Simulation summary

Crystal  Space group  System  Theory  Remark  Result
Co7Ni2Cu  P3m1  at 8 GPa  DFT (PBEsol)  -  net spin moment 1.20 μ_B/atom
montroydite (HgO)  -  -0.8% axial strain in the [010] direction  optB88-vdW  doubtful  hole effective mass (harmonic mean over directions) 1.257 m0
Hg2TlAlCl4  Cm  -  hybrid DFT (HSE06)  -  calculated E_g^dir 2.138 eV
Y2SiSe  R-3m, #166  -  HSEsol+SOC  -  calculated band gap 0.00 eV
LuVPO  Pmma, #51  keeping the LuVAsO lattice  DFT (PBEsol)  -  net spin moment 0.00 μ_B/atom
WSSe  -  atomically thin sheet  optB88-vdW  doubtful  electron affinity χ 4.33 eV
VMo2Se6  P-31m, #162  -  hybrid DFT (HSE06)  doubtful: it includes the strain energy of another functional's geometry  formation energy from the elements -0.56 eV atom⁻¹
Fe3CoPt4  P4/mmm, #123  -  DFT (PBEsol)  -  lattice parameter a 2.675 Å; cell length c 14.85 Å; calculated density 15.73 g/cm3; average nearest-neighbor distance 2.644 Å